According to r2SCAN ΔSCF on r2SCAN+rVV10 geometries, a surface O atom (bonded to 2 Sn, and to Ga of the adsorbate; 0.7 Å below the adsorbate-free surface's top heavy atom) beside the adsorbed product of the step O-H* + GaMe3 → O-GaMe2* + CH4 on hydroxylated rutile SnO2(110), with 4.7 terminal OH and 4.7 bridging OH per nm² (coverage 0.78 per nm²) (remark: its lab check passed, but had no case like this; the product may have lower forms) has a core-level O 1s binding energy (from the vacuum level of the adsorbate-free surface, calibrated to one measured line) of 536.02 eV, a core-level O 1s binding-energy shift (relative to the substrate's own line) of 0.02 eV, an initial-state part of the O 1s shift (relative to the substrate's own line) of -0.11 eV and a final-state (screening) part of the O 1s shift (relative to the substrate's own line) of 0.13 eV. According to DFT-r2SCAN, a pair made of a Si atom occupying an Al lattice site and an Y atom occupying an Al lattice site (SiAl–YAl) in α-Al2O3 (R-3c, no. 167) (charge -1, atom: Y with 6 O at 2.15 to 2.22 Å and 1 Si at 2.61 Å, part of the defect) has a Bader charge of Y (ground state) of 2.06 e. At the ωB97M(2) with measured sublimation enthalpies level, the reaction Mo((CH3)3CN)2Cl2(g) + 3/2 CH3OH(g) → Mo(s) + 2 CH3C(CH3)NH(g) + 3/2 CO(g) + 2 CH4(g) + 2 HCl(g) (remark: the same calculation in ωB97M-V missed its lab check) shows a reaction enthalpy at 298 K of 1.90 eV. According to rev-vdW-DF2//r2SCAN+rVV10, the reaction Si2Cl6 → SiCl3* + SiCl3* (dissociative adsorption; SiCl3 = trichlorosilyl) on Ru(0001) with O adatoms occupying one in four hcp hollows in a (2×2) array (1.01 nm² cell) (remark: not checked against measurements) has a reaction energy (from the separated reactants to the product) of -2.82 eV.